Calculated properties

Formula & Space group & Case & Theory & Bond distance r_W–Si (bond with the largest elongation, ε$_{tensile}$ = 0%) [Å] & Bond distance r_W–Si (bond with the largest elongation, ε$_{tensile}$ = 1%) [Å] & Bond distance r_W–Si (bond with the largest elongation, ε$_{tensile}$ = 2.5%) [Å] & Bond distance r_W–Si (bond with the largest elongation, ε$_{tensile}$ = 5%) [Å] & Bond distance r_W–Si (bond with the largest elongation, ε$_{tensile}$ = 7.5%) [Å] \\
\hline
WSi2 & I4/mmm & C11b structure, in tension along [001], other stresses relaxed & DFT (r2SCAN) & 2.612 & 2.640 & 2.681 & 2.754 & 2.829 \\